r²SCAN+rVV10 gives orthorhombic copper niobium sulfide Cu3NbS4 (I222) a magnetic moment per atom of 0.00 μB/atom.